Cd2OSe in I-42d by DFT-PBEsol -> theoretical electronic gap between occupied and empty levels 0.000 eV
trigonal Sn3As2Se6 in P-3, No. 147, antimony at the tin position (SbSn) (6-fold site), 1 in 9 by rev-vdW-DF2 -> theoretical electronic gap between occupied and empty levels 0.000 eV
orthorhombic CoGeTe in Pbca, No. 61, neutral tellurium vacancy (VTe), 24-atom cell by DFT (LDA) -> theoretical electronic gap between occupied and empty levels 0.017 eV
IrRh5S8 in I-4m2, neutral C interstitial, 28-atom cell by AM05 -> theoretical electronic gap between occupied and empty levels 0.000 eV